Simulation summary

## Hf₂MoAg [P4/mmm]
r2SCAN results
basal-plane ρλ: 11.22 10⁻¹⁶ Ω m²
ρ × λ parallel to the c axis: 10.51 10⁻¹⁶ Ω m²

## Ti₂VMo₂ [R3̄m]
PBEsol results
basal-plane ρλ: 7.173 10⁻¹⁶ Ω m²
ρ × λ parallel to the c axis: 6.927 10⁻¹⁶ Ω m²
Hill-averaged Poisson ratio: 0.372
longitudinal sound speed in the polycrystalline material: 5.791 km s⁻¹
aggregate shear-wave velocity VS: 2.611 km s⁻¹
Debye temperature from elastic constants: 355.6 K